RhRuZr$_{4}$ (P4/mmm), (110) surface, film thickness 6.9 Å by DFT-PBEsol → surface energy per unit area 1.92 J/m2
AlB$_{2}$PAs$_{2}$ (Imm2), neutral antisite B on the As sublattice, 30-site supercell, all Δμ = 0 relative to the elemental phases by DFT-PBEsol → E$_{f}$ 2.49 eV
SnGe (Cm), As substitutional on Ge (next to 2 Ge and 2 Sn), 1-in-18 replacement by PBEsol+D3(BJ) → N(E) within ~0.4 eV of E$_{F}$ 0.152 states/eV per atom
Fe$_{2}$Ge (I4/mmm), (100) surface, film thickness 7.6 Å by DFT-HSE06 → N(E) within ~0.2 eV of E$_{F}$ 0.290 states/eV per atom, spin polarization near E$_{F}$ -37.31 %, largest atomic spin magnetic moment 3.062 μ_B
Cu$_{9}$Ag (C2/m), (100) surface, film thickness 12.1 Å by DFT-PBEsol → N(E) within ~0.2 eV of E$_{F}$ 0.328 states/eV per atom
InCu$_{2}$Mg (P6$_{3}$/mmc), (10$\bar{1}$0) surface, film thickness 11.3 Å by DFT-HSE06 → electron work function 3.87 eV
PtY$_{2}$ (Pnma), (001) surface, film thickness 17.4 Å by v2-sregTM → electron work function 2.94 eV
TaLaBa$_{2}$O$_{6}$ (R$\bar{3}$), Ca substitutional on Ba, 1-in-8 replacement by WC → calculated largest eigenvalue gap in the neighborhood of the Fermi level 3.664 eV, calculated ε(lowest unoccupied) − ε(highest occupied) 3.664 eV
ZnMg$_{2}$S$_{3}$ (Cc), In substitutional on Zn, 1-in-6 replacement by r2SCAN+D4 → total spin magnetic moment of the cell 1 μ_B, largest atomic spin magnetic moment 0.232 μ_B
Sn$_{4}$NiIr (P4/mmm), (101) surface, film thickness 10.9 Å by DFT-HSE06 (remark: doubtful) → electron work function 4.33 eV
NiCoTa (I4mm) by DFT-PBEsol → a 3.102 angstrom, length of lattice vector c 7.894 angstrom, calculated density 13.06 g/cc, average nearest-neighbor distance 2.549 angstrom, shortest interatomic distance 2.541 angstrom
Ni$_{2}$CuPt$_{6}$WMo$_{2}$ (Cmmm) by DFT-PBEsol → volume per atom 14.0 A^3/atom
SrGaAlSe4 (P4/nbm), (101) facet, 4.8 Å film by PBEsol+D3 (remark: doubtful: it includes the strain energy of another functional's geometry) → surface energy per unit area 0.50 J/m2
ZnCuPt$_{2}$Sc$_{4}$, (11-20) film, ~9 Å thick ({110} of the parent cubic lattice), outermost Cu replaced by Fe by WC → calculated band-gap energy 0.00 eV
MoW (Cmme), (010) surface, film thickness 8.9 Å by optB88-vdW → N(E) within ~0.2 eV of E$_{F}$ 0.857 states/eV per atom
Cr3GaHfSe8 (R3m), neutral Cr monovacancy (V(Cr)), 26-atom cell, from the pure elements by PET-OMat-S (machine-learned potential) → E$_{f}$ 2.74 eV
BaAu2 (I41/amd) by vdW-DF → N(E) within ~0.2 eV of E$_{F}$ 0.375 states/eV per atom
Bi$_{3}$In$_{3}$Te$_{5}$Se (Cm) by DFT-r2SCAN → direction-averaged hole mass m$_{h}$ (harmonic mean) 0.279 mₑ, Voigt–Reuss–Hill shear modulus 10.71 GPa, VRH-averaged elastic modulus E 27.46 GPa, highest Gamma-point phonon wavenumber of the calculated cell 133.7 cm^-1, ΔH$_{mix}$ relative to InBiTe$_{2}$ (R3m) and InBiSe$_{2}$ (R3m) 9.168 meV/atom, Poisson's ratio (Voigt–Reuss–Hill average) 0.281
GaBNP (Pmc2$_{1}$), Ge substitutional on B, 1-in-8 replacement by DFT-HSE06 → calculated largest eigenvalue gap in the neighborhood of the Fermi level 0.920 eV, calculated ε(lowest unoccupied) − ε(highest occupied) 0.000 eV
RbKAuP (Amm2) by DFT-r2SCAN → a 6.324 angstrom, lattice parameter b 10.05 angstrom, length of lattice vector c 7.488 angstrom
In$_{2}$NiPt$_{3}$La$_{2}$ (P3m1), (11$\bar{2}$0) surface, film thickness 9.1 Å by optB88-vdW → electron work function 3.41 eV
Al$_{4}$RhLaSi$_{2}$ (P4/mmm), Zn substitutional on Al, 1-in-16 replacement by DFT-HSE06 → N(E) within ~0.4 eV of E$_{F}$ 0.249 states/eV per atom
KInTe2 (I4/mcm) by DFT-HSE06 → calculated band-gap energy 1.83 eV
Hg$_{2}$CdS$_{3}$ (Cmc2$_{1}$), (100) surface, film thickness 6.2 Å by HISS+SOC → calculated band-gap energy 3.17 eV